Formula  Space group  System  Method  Result
W₂C₃  Cmcm, #63  -  DFT-r2SCAN  atomic volume 9.6 Å³/atom
BiNiRhSrSb  P4/nmm, #129  periodic 1/1 multilayer  WC  N(E) within ~0.4 eV of EF 0.655 states/eV per atom